DFT results

O6RuSr2Zr (space group C2/m, no. 12), [100] axis strained uniaxially by +1% / PBE / cell parameter a: 9.987 Å / lattice parameter b: 5.703 Å / lattice constant c: 5.767 Å / mass per unit volume: 5.781 g/cm^3 / average nearest-neighbor distance ⟨dNN⟩: 2.124 Å / shortest O–neighbor distance in the first coordination shell: 2.001 Å